Computed values

GGA-PBEsol gives Ca4Mg2As2BiSb [Cm] (+1% uniaxial strain along [001], other dimensions held) a mean electron mass of 0.30 m_e.
r2SCAN+rVV10 predicts that In3 O8 Sc1 Sr2 [R3̄m] has a mean electron mass of 0.33 m_e.
GGA-PBEsol gives MgHgS2 [C2/c] a mean electron mass of 0.56 m_e.
r²SCAN predicts that Zn2SnSiO6 [R3] (on the lattice of Zn2SnGeO6) has a mean electron mass of 0.25 m_e.
r2SCAN+D3(BJ) gives C₇H₃F₂As [P2₁/m] a mean electron mass of 2.82 m_e.
r2SCAN+D3(BJ) predicts that Bi1 Sn1 Te3 [R3̄] has a mean electron mass of 0.10 m_e.
r²SCAN predicts that Cd1 Mg4 O6 Zn1 [C2] (+1% uniaxial strain parallel to [010]) has a mean electron mass of 0.31 m_e.
r²SCAN predicts that La2 Mg1 O6 Si1 [R3̄] (-3.6% (0001) biaxial strain) has a mean electron mass of 0.57 m_e.
TASK gives Mg3 Mn3 Se2 Te4 [P3m1] a mean electron mass of 2.45 m_e.
rSCAN predicts that PdPtSe2O6 [P-1] has a mean electron mass of 1.51 m_e.
r²SCAN gives Al3BNP3 [Cm] a mean electron mass of 0.24 m_e.
r2SCAN+D3(BJ) predicts that C₇H₉NO₂S [P1] (+0.75% (100) biaxial strain) (remark: doubtful) has a mean electron mass of 2.38 m_e.
LDA predicts that a nanosheet of Ag1 Bi1 P2 Se6 has a mean electron mass of 0.16 m_e.
HSE06+D3 predicts that C10H6Se2 [P-1] has a mean electron mass of 1.42 m_e.
r²SCAN gives Ge1 N1 O2 Sc1 [I2₁2₁2₁] (with the lattice vectors of ScHfNO₂) a mean electron mass of 0.41 m_e.
r²SCAN gives Ba3 Lu2 Se6 [I4/mmm] a mean electron mass of 0.84 m_e.